DFT results

With r2SCAN, we obtain for ZrMo3B2C2 in Amm2 a partial DOS of Zr 4d states at E$_F$ per eV and Zr atom of 0.25, a partial DOS of Mo 4d states at E$_F$ per eV and Mo atom of 0.57, a partial DOS of B 2p states at E$_F$ per eV and B atom of 0.051 and a partial DOS of C 2p states at E$_F$ per eV and C atom of 0.19. With r2SCAN, we obtain for Mn$_2$Ca$_2$C$_3$ in C2/m, monoclinic a maximum ρλ over the transport axes of 90.2 ×10⁻¹⁶ Ω m².